formula; symmetry; system; theory; average volume per atom [Å³/atom]
Cd2Be3STe4; R3m; -; optPBE-vdW; 26
VTa2NbC4; P4/mmm; -; mBEEF; 11
CaTiIrIn; F-43m; -; r2SCAN meta-GGA; 18
Sc2Ir; I4/mmm; -; AM05; 19
ordered Sc0.75Al0.25N; R-3m; -; DFT-LDA; 10
Pb4Cd2Se5Te; P-3m1; -0.75% biaxial strain in the (0001) plane; HSE06 hybrid DFT; 28
MgY4Ga3; P4/mmm; -; DFT (PBEsol); 23
YScV2O8; I-4; +0.75% isotropic strain within the (001) plane; DFT-LDA; 11
Cu2CrS4; I-42m; at p = 8 GPa; rVV10; 17
SrAuIn2Ge; I4mm; -; DFT (PBEsol); 24
ordered Sr0.5Ca0.5I2; P2/m; -2% isotropic strain within the (100) plane; rVV10; 41
ZrSSe; P3m1; -; r2SCAN+rVV10; 24
Ti2MoSn; Ama2; -; MACE-MPA-0 (machine-learned potential); 17
BaSr2Cd; I4/mmm; -; r2SCAN meta-GGA; 47
Sc2Ni5RhB4; Cmmm; -; r2SCAN meta-GGA; 11
NbPt; P4/mmm; -; DFT-LDA; 16
chalcopyrite AgFeSe2; I-42d; -; r2SCAN meta-GGA; 24
Ti6Ga2BC; Fm-3m; -; WC; 15
MoSiGe; P3212; -0.75% isotropic strain within the (0001) plane; PET-MAD-S 1.6 (machine-learned potential); 14
Zn3S2Te; I-4m2; +1.2% isotropic strain within the (001) plane; DFT (PBEsol); 22
Si2CGe; P3m1; +2.4% isotropic strain within the (0001) plane; PET-OMat-S (machine-learned potential); 16
SrTi2N3; Immm; -; MACE-MPA-0 (machine-learned potential); 13
Ta4WRu; P4/mmm; -; PET-OMat-S (machine-learned potential); 17
Pt2ZrS3Se3; P3m1; at 2 GPa; rVV10; 21